Mn8B3C (P422) by HSE06 hybrid DFT (remark: doubtful: the cell and its end members may not have kept one structure) => energy of mixing ΔE_mix (reference states: Mn2B and Mn2C, both in space group I4/mcm) 209.7 meV atom⁻¹
Mn4BC (I422) by HSE06 hybrid DFT (remark: doubtful: the cell and its end members may not have kept one structure) => energy of mixing ΔE_mix (reference states: Mn2B and Mn2C, both in space group I4/mcm) 429.5 meV atom⁻¹